DFT results

[r²SCAN] amorphous InGaZnO₄ generated with a cooling rate of 3 K/ps, Zn atom (bonded to 5 O; 3.89 Å from the defect) at an O vacancy (charge +2; the missing O was bonded to 2 In, 1 Ga and 1 Zn; nearest metals Zn at 2.0 Å, In at 2.4 Å, Ga at 2.6 Å, In at 2.8 Å and Zn at 3.2 Å) (remark: such values missed their lab check; a learned potential made the glass): C_Q(⁶⁷Zn) = -29.6 MHz, quadrupole asymmetry parameter η = 0.40